Calculated properties

According to PET-OMat-S (machine-learned potential), cubic Mo-Pd compound MoPd₁₂ (Im-3) has a ΔEf of -0.02 eV per atom.

According to PET-OMat-S (machine-learned potential), Co6Pd2FeNi (Amm2) has a volume per atom of 11.8 Å^3/atom.

According to PBEsol, tetragonal Sc-Mn-Pt compound Sc₂MnPt₉ (I4/mmm) (I4/mmm order with 67% unlike pairs) (remark: not the ground state) has a ΔEf of -0.79 eV per atom.

At the r²SCAN+rVV10 level, monoclinic Mo₃WO₁₂ (molybdenum tungsten oxide) (Cm) (+2% biaxial strain in the (001) plane) shows an energy relative to the unstrained structure of 7.466 meV per atom and an average in-plane stress (tensile positive) of 4.808 GPa.

According to r2SCAN, triclinic Zr₃Ti₃N (zirconium titanium nitride) (P1) (at 1.5 GPa) has a calculated energy band gap of 0.00 eV.

According to PBEsol, tetragonal DyCuNiGe₂ (dysprosium copper nickel germanide) (I-4m2) has a net magnetization of 0.95 μB/atom.

According to PET-MAD-S 1.6 (machine-learned potential), monoclinic B₂SbAs (Cm) (Cm order with 50% unlike pairs) has a ΔEf of 0.16 eV per atom.

According to CHGNet 0.3.0 (machine-learned potential), tetragonal MgVF₆ (magnesium vanadium fluoride) (P4/mmm) (P4/mmm order with 33% unlike pairs) has a volume per atom of 15.4 Å^3/atom.

At the r²SCAN+rVV10 level, monoclinic Zr₂SSe₃ (Pm) shows a mean bond length between the Zr site and its 6 nearest neighbours of 2.662 Å.

According to mBJ, monoclinic Y₂Ge₂O₇ (C2/c) has a hole conductivity effective mass (directional harmonic mean) of 3.140 m_0.

At the OFR2 level, hexagonal Hf-Co-Ga compound Hf₆CoGa₂ (P-62m) shows an optical reflectivity at a wavelength of 589 nm of 49.18 %, a real refractive index (589 nm) of 3.419, an Im(ñ) at 589 nm of 2.717, a real refractive index (193 nm) of 1.668 and an Im(ñ) at 193 nm of 2.209.

At the HSE06 level, rhombohedral Ni₂MnTaO₆ (nickel manganese tantalum oxide) (R3) shows a calculated energy band gap of 0.00 eV.

At the HSE06 level, tetragonal ScZn₄As₂ (scandium zinc arsenide) (P4₂/mnm) (remark: doubtful: it includes the strain energy of another functional's geometry) shows a ΔEf of -0.17 eV per atom.

At the r²SCAN+D3(BJ) level, trigonal Ga₃B₃As₄Sb₂ (P3m1) shows a calculated energy band gap of 0.00 eV.

At the PBEsol level, Ta2NbIr3Ga3 (Amm2) (Amm2 order with 67% unlike pairs) shows a density of electronic states g(E) within roughly 0.4 eV on either side of the Fermi level of 0.373 states/eV per atom and an energy per atom referenced to the Amm2-ordered phase with 0% unlike pairs of 0.108 meV per atom.

At the PET-OMat-S (machine-learned potential) level, rhombohedral Zn₂LaBiO₆ (zinc lanthanum bismuth oxide) (R-3) (+3.6% shear strain between [11-20] and [1-100]) shows an energy relative to the unstrained structure of 2.644 meV per atom and a σ_shear of 1.755 GPa.

According to LDA, monoclinic CI₃F₃Si (C2/m) has an electron effective mass m* of 1.19 m_0.

At the r2SCAN level, monoclinic InBiSe₂ (indium bismuth selenide) (Cm) shows an energy per atom referenced to the R3m-ordered phase with 40% unlike pairs of -6.890 meV per atom.

At the r²SCAN+SOC level, rhombohedral Au-In-Bi compound Au₆In₅Bi (R32) (+3% uniaxial strain along [1-100]) shows a density of electronic states g(E) within roughly 0.4 eV on either side of the Fermi level of 0.359 states/eV per atom.

At the PBEsol level, trigonal Sr₃ZrTi₂O₉ (strontium zirconium titanium oxide) (P-3m1) (on the lattice of Ba3ZrTi2O9) shows an electron effective mass m* of 0.61 m_0.

According to PET-OMat-S (machine-learned potential), hexagonal Au-Cu-In compound AuCu₆In (P-6m2) has a volume per atom of 13.8 Å^3/atom.

At the r2SCAN level, tetragonal Y-Cu-In compound Y₂Cu₂In (P4/mbm) shows a density of electronic states g(E) within roughly 0.2 eV on either side of the Fermi level of 0.746 states/eV per atom.

According to r2SCAN, tetragonal Cs₂CrF₅ (cesium chromium fluoride) (P4/mmm) has a maximum atom-resolved spin moment of 2.834 μ_B.

At the r2SCAN level, orthorhombic GaIn₄B₂P₇ (Imm2) (+3% biaxial strain in the (010) plane, other dimensions held) shows a mean nearest-neighbour distance of 2.294 Å, a shortest B–X distance (X in the first shell) of 1.991 Å and a distance from boron to the furthest atom in its first coordination sphere of 2.282 Å.